A Si atom (in C3H9Si; bonded to 3 C, and to 3 Mo of the surface) of the adsorbed product of the step SiHMe3 → SiMe3* + H* on bare Mo(110) (coverage 0.89 per nm²) was studied in r2SCAN+rVV10 (remark: the product may have lower forms), where its shortest Si–C bond equals 1.89 Å, its longest Si–C bond length equals 1.92 Å, its shortest adsorbate–surface Si–Mo distance equals 2.62 Å, its largest Si(adsorbate)–Mo(surface) bond distance equals 2.82 Å and its height h above the top non-H atom of the adsorbate-free slab equals 2.3 Å.
A Si atom (in C3H9Si; bonded to 3 C, and to O of the surface) of reacted SiMe3Cl (split into C3H9Si (on O) and Cl (on Zr)) on clean m-ZrO2(-111) (surface coverage 0.75 nm⁻²) was studied in r2SCAN+rVV10 (remark: other products may be lower), where its shortest Si–C bond equals 1.86 Å, its longest Si–C bond length equals 1.87 Å, its interatomic distance of the Si-O bond (adsorbate to substrate) equals 1.66 Å and its height h above the top non-H atom of the adsorbate-free slab equals 1.7 Å.
Within r2SCAN+rVV10, a Si atom (in C3H9Si; bonded to 3 C, and to O of the surface) of the adsorbed product of the step O-H* + SiMe3Cl → O-SiMe3* + HCl on hydroxylated α-Al2O3(0001) termination with 15.3 μ-OH/nm² (surface coverage 0.73 nm⁻²) (remark: the product may have lower forms) is found to have a shortest Si–C bond of 1.87 Å, a longest Si–C bond length of 1.89 Å, an interatomic distance of the Si-O bond (adsorbate to substrate) of 1.66 Å and a height h above the top non-H atom of the adsorbate-free slab of 1.8 Å.
A surface Si atom (bonded to 3 C, and to O and Ru of the adsorbate; 0.1 Å above the adsorbate-free surface's top heavy atom; one of 2 alike) beside reacted RuO4 (split into ORu (on C and Si) and 3 × OH (with H from the slab, on Si)) on 4H-SiC(0001), with one H on each top Si atom (coverage 1.02 per nm²) was studied in r2SCAN+rVV10 (remark: other products may be lower), where its shortest Si–C bond equals 1.87 Å, its longest Si–C bond length equals 2.00 Å, its substrate–adsorbate bond distance d(Si–O) equals 1.76 Å and its substrate–adsorbate bond distance d(Si–Ru) equals 2.33 Å.